Ca7Ge2NbN9 (No. 11) by r²SCAN -> electron effective mass along b 0.44 m₀, electron m* at 15° relative to [10−1] 1.2 m₀, electron m* at 7° relative to [101] 2.9 m₀
Ca4SiN4 (No. 2) by r²SCAN -> electron m* at 11° relative to [10−1] 0.39 m₀, electron m* at 15° relative to [1−11] 0.49 m₀, electron m* at 13° relative to [110] 0.74 m₀
K2AuO2 (No. 139) by r²SCAN -> electron eff. mass (ab plane) 5.6 m₀
Sn4OF6 (No. 19) by r²SCAN -> me* along a 1.4 m₀, electron effective mass along b 1.6 m₀, electron effective mass me* along the c direction 5.6 m₀
Cs3Sr2UO6 (No. 12) by r2SCAN+U -> conduction-band effective mass at 2° from the a axis 0.45 m₀, electron effective mass along b 0.65 m₀, electron mass 2° off the ab-plane normal 1.5 m₀
Rb2YbI4 (No. 139) by r2SCAN+rVV10 -> electron eff. mass (ab plane) 0.32 m₀, electron effective mass me* along the c direction 13 m₀
C18H18Br2O10 (P-1) by r2SCAN+rVV10 -> conduction-band effective mass at 2° from the a axis 3.7 m₀, effective mass of electrons at an angle of 10° to the crystallographic b axis 32 m₀
C9H3Co2FO6 (No. 15) by r2SCAN+rVV10 -> electron effective mass along b 49 m₀